Calculated properties

According to WC, the (001) surface of MgHf2S4 (C2/m) (11.0 Å film) (remark: doubtful) has a density of states within about 0.2 eV of the Fermi energy of 0.439 states/eV per atom. At the SG4 level, Au1 La2(001) surface (Pnma) (thickness t = 18.8 Å) shows a density of states within about 0.2 eV of the Fermi energy of 1.139 states/eV per atom. According to mBEEF, the (001) surface of rock-salt YS (Fm-3m) (10.9 Å film) has a density of states within about 0.2 eV of the Fermi energy of 0.493 states/eV per atom. At the r2SCAN level, a (11-20) film of RuCu (about 8 Å thick, with Co for the outermost Ru) shows a density of states within about 0.2 eV of the Fermi energy of 0.853 states/eV per atom, a spin polarization near the Fermi level of 1.56 % and a maximum spin magnetic moment on a single atom of 2.055 μB. At the HISS level, half-Heusler HfRuSb(110) surface (thickness t = 8.8 Å) shows a density of states within about 0.2 eV of the Fermi energy of 0.640 states/eV per atom. According to LDA, Cr3 Mo4 (I4/mmm) has a density of states within about 0.2 eV of the Fermi energy of 0.728 states/eV per atom. At the r2SCAN+SOC level, Au3 Cu4 Rh1 (C2/m) shows a density of states within about 0.2 eV of the Fermi energy of 0.310 states/eV per atom. At the r2SCAN level, the (11-20) surface of Zr2TaMoC4 (R3m) (4.8 Å film) shows a density of states within about 0.2 eV of the Fermi energy of 0.340 states/eV per atom.